Calculated properties

monoclinic ordered CdSnAs₁.₅P₀.₅ (space group C2); r²SCAN+rVV10; elastic constant (C44) 35.6 GPa; elastic constant (C55) 23.4 GPa; elastic constant (C66) 37.4 GPa; elastic constant (C15) -9.9 GPa; elastic constant (C25) 0.5 GPa; elastic constant (C35) 9.5 GPa
orthorhombic Ir₂CoSi (space group Cmcm); r2SCAN meta-GGA; elastic constant (C11) 402 GPa; elastic constant (C12) 117 GPa; elastic constant (C13) 157 GPa; elastic constant (C22) 402 GPa; elastic constant (C23) 242 GPa; elastic constant (C33) 459 GPa
LaYAuZn (space group F-43m); r2SCAN meta-GGA; elastic constant (C11) 101 GPa; elastic constant (C12) 53.5 GPa; elastic constant (C44) 26.5 GPa
triclinic C₂₂H₂₄N₂O₈ (space group P1̄); r²SCAN+rVV10; elastic constant (C45) 2.1 GPa; elastic constant (C46) 3.6 GPa; elastic constant (C56) 0.1 GPa
Y2NiIr (space group P21/m); r2SCAN meta-GGA; elastic constant (C46) 1.5 GPa
triclinic C₃₀H₂₄CoN₄O₈ (space group P1̄); r²SCAN+rVV10; elastic constant (C44) 11.7 GPa; elastic constant (C55) 23.2 GPa; elastic constant (C66) 12.3 GPa; elastic constant (C14) 1.9 GPa; elastic constant (C15) 8.0 GPa; elastic constant (C16) -13.7 GPa
rhombohedral NaHoS₂ (space group R3̄m); r2SCAN meta-GGA; elastic constant (C11) 119 GPa; elastic constant (C12) 29.6 GPa; elastic constant (C13) 24.9 GPa; elastic constant (C33) 73.7 GPa; elastic constant (C44) 28.5 GPa; elastic constant (C14) 4.9 GPa
orthorhombic Y₂RuRhGa (space group Imm2); r2SCAN meta-GGA; elastic constant (C11) 178 GPa; elastic constant (C12) 90.5 GPa; elastic constant (C13) 110 GPa; elastic constant (C22) 174 GPa; elastic constant (C23) 56.0 GPa; elastic constant (C33) 196 GPa
hexagonal ordered W₀.₇₅Mo₀.₂₅TeSe (space group P6̄m2); r²SCAN+rVV10; elastic constant (C11) 168 GPa; elastic constant (C12) 33.3 GPa; elastic constant (C13) 11.4 GPa; elastic constant (C33) 47.3 GPa; elastic constant (C44) 17.4 GPa
monoclinic Mn(SO₄)₂ (space group C2/m); r²SCAN+U+rVV10; elastic constant (C11) 20.3 GPa; elastic constant (C12) 14.8 GPa; elastic constant (C13) 7.2 GPa; elastic constant (C22) 19.8 GPa; elastic constant (C23) 14.0 GPa; elastic constant (C33) 177 GPa
orthorhombic SrCaCuSi₃ (space group Fmmm); r2SCAN meta-GGA; elastic constant (C44) 37.5 GPa; elastic constant (C55) 73.8 GPa; elastic constant (C66) 43.0 GPa
Zr5Si3N (space group P63/mcm); r2SCAN meta-GGA; elastic constant (C11) 321 GPa; elastic constant (C12) 90.8 GPa; elastic constant (C13) 79.4 GPa; elastic constant (C33) 283 GPa; elastic constant (C44) 103 GPa
monoclinic Cu₃MnO₆ (space group P2₁/c); r²SCAN+U; elastic constant (C44) 46.7 GPa; elastic constant (C55) 81.9 GPa; elastic constant (C66) 84.9 GPa; elastic constant (C15) 19.9 GPa; elastic constant (C25) 6.7 GPa; elastic constant (C35) 18.4 GPa
cubic TiTa₂Nb (space group F4̄3m); r2SCAN meta-GGA; elastic constant (C11) 206 GPa; elastic constant (C12) 139 GPa; elastic constant (C44) 37.2 GPa
orthorhombic Sc₆Ni₅Zn (space group Cmmm); r2SCAN meta-GGA; elastic constant (C11) 173 GPa; elastic constant (C12) 74.4 GPa; elastic constant (C13) 82.7 GPa; elastic constant (C22) 173 GPa; elastic constant (C23) 81.2 GPa; elastic constant (C33) 168 GPa
InSeS (space group P21/c); r²SCAN+rVV10; elastic constant (C44) 14.0 GPa; elastic constant (C55) 16.4 GPa; elastic constant (C66) 19.9 GPa; elastic constant (C15) -1.8 GPa; elastic constant (C25) 1.6 GPa; elastic constant (C35) 5.0 GPa
LiMnVF6 (space group P42nm); r²SCAN+U; elastic constant (C11) 99.4 GPa; elastic constant (C12) 69.1 GPa; elastic constant (C13) 52.1 GPa; elastic constant (C33) 136 GPa; elastic constant (C44) 22.1 GPa; elastic constant (C66) 60.8 GPa
orthorhombic LaPd₂Ga (space group Pnma); r2SCAN meta-GGA; elastic constant (C44) 31.6 GPa; elastic constant (C55) 41.8 GPa; elastic constant (C66) 28.5 GPa
monoclinic SrHfS₃ (space group C2/m); r2SCAN meta-GGA; elastic constant (C11) 82.4 GPa; elastic constant (C12) 29.0 GPa; elastic constant (C13) 38.7 GPa; elastic constant (C22) 134 GPa; elastic constant (C23) 28.9 GPa; elastic constant (C33) 76.2 GPa
Tl2BaP4O12 (space group I-4); r2SCAN meta-GGA; elastic constant (C11) 48.5 GPa; elastic constant (C12) 8.8 GPa; elastic constant (C13) 18.2 GPa; elastic constant (C33) 48.7 GPa; elastic constant (C44) 7.0 GPa; elastic constant (C66) 16.2 GPa
monoclinic Sc₃CuSn₃ (space group C2/m); r2SCAN meta-GGA; elastic constant (C46) -2.4 GPa
tetragonal NiRhIn₂ (space group P4/mmm); r2SCAN meta-GGA; elastic constant (C11) 178 GPa; elastic constant (C12) 137 GPa; elastic constant (C13) 141 GPa; elastic constant (C33) 177 GPa; elastic constant (C44) 77.3 GPa; elastic constant (C66) 75.4 GPa
hexagonal Y₃AgAl₃Si₂ (space group P6̄2m); r2SCAN meta-GGA; elastic constant (C11) 138 GPa; elastic constant (C12) 65.9 GPa; elastic constant (C13) 59.3 GPa; elastic constant (C33) 171 GPa; elastic constant (C44) 80.6 GPa
hexagonal SrPd₂Al (space group P6₃/mmc); r2SCAN meta-GGA; elastic constant (C11) 122 GPa; elastic constant (C12) 55.5 GPa; elastic constant (C13) 36.0 GPa; elastic constant (C33) 75.3 GPa; elastic constant (C44) 20.9 GPa